Calculated properties

compound & symmetry & case & functional & remark & result \\
\hline
zirconium tin telluride ZrSnTe & I4/mmm, no. 139 & - & Meep, on r2SCAN+rVV10 & - & wire grid's extinction ratio at 365 nm 30.3 dB; wire grid's transmittance at 365 nm 65 % \\
Fe2Pt3Al & P4/mmm & (103) surface & r2SCAN & - & work function 4.87 eV \\
strontium niobium oxide Sr3Nb2O8 & R-3m, no. 166 & - & r2SCANh, of the electrons alone, at long wavelengths & - & birefringence 0.030; refractive index 1.825 \\
yuanjiangite (AuSn) & - & - & Eliashberg theory (on r2SCAN's linear response, with PBEsol's spin-orbit correction) & - & product of λ and the phonons' mean square energy in r2SCAN, with any correction for spin-orbit coupling 43 meV²; logarithmic mean energy of the phonons that couple 6.8 meV \\
cubic K2Sn2O3 & - & - & DD-r2SCANH with spin-orbit coupling & - & computed band gap 2.28 eV \\
lithium hexafluorotitanate & P42/mnm, no. 136 & - & HSE06 & - & energy of formation -3.40 eV per atom \\
silver cadmium aluminum telluride AgCd2AlTe4 & I-4, no. 82 & (110)-oriented surface & r2SCAN+rVV10 & may be polar & surface energy 0.46 J/m² \\
lithium lanthanum double tungstate & P-1, no. 2 & (100)-oriented surface & r2SCAN & - & ionization potential 7.19 eV \\